DFT results

formula; space group; system; functional; minimum over k of E_c(k) − E_v(k) in r2SCAN-based G0W0 [eV]; difference between the direct and fundamental band gaps (G0W0 from r2SCAN) [eV]
wurtzite-derived Mg2SbN3; -; start: r²SCAN; G0W0 from r2SCAN; 3.08; 0.00
InSiS3; R-3; -; G0W0 from r2SCAN; 3.44; 0.53
Y2(SeO3)2(SeO4); #15; -; G0W0 from r2SCAN; 6.33; 0.07
AgMg2GaTe4; #121; -; G0W0 from r2SCAN; 2.57; 0.00
Rb3AuSn4; #59; start: r²SCAN; G0W0 from r2SCAN; 1.50; 0.29
LuBi3O6; #148; -; G0W0 from r2SCAN; 3.86; 0.12
yttrium monoaluminate (YAlO3); #62; -; G0W0 from r2SCAN; 8.37; 0.00
Hg2Cd2ZnTe5; #5; start: r²SCAN; G0W0 from r2SCAN; 1.08; 0.00
Ba4Bi2O9; #2; -; G0W0 from r2SCAN; 2.56; 0.02
sodium monosilicide (NaSi); #15; start: r²SCAN; G0W0 from r2SCAN; 2.10; 0.12